* A15 SnTa$_3$, Y dopant on a Ta site (YTa), 1 in 24: r²SCAN substitution energy 1.14 eV
* Cu$_7$Ag, (100) thin film, about 7 Å thick, with Ni for the outermost Ag: PBEsol work function Φ 4.64 eV
* La2Ni2Zn (Immm): HSE06 (remark: doubtful: it includes the strain energy of another functional's geometry) formation energy from the elements -0.34 eV per atom
* (0 0 1)-oriented Cu$_3$Pd$_2$Y$_2$ surface (C2/m), 11.8 Å film: PET-OMat-S (machine-learned potential) surface formation energy 1.23 J/m²